Calculated properties

r2SCAN+rVV10 predicts that a neutral As atom on N's site in clean (0001) face of AlN in the (2×2) aluminum-adatom phase (simulation cell of area 1.00 nm²) has a Hirshfeld charge of the As atom (in the sixth atomic layer) of -0.19 e.